diamond cubic Si (Fd-3m), In on Si's site next to interstitial O, charge 0, spin 1/2, about Cs symmetry, nucleus: Si with 4 Si at 2.35 to 2.36 Å, 7.47 Å from the atom with the most spin / PBEsol on HSE06 geometries / ∫(ρ↑ − ρ↓) dV over the atom's Voronoi cell: 0.027 electrons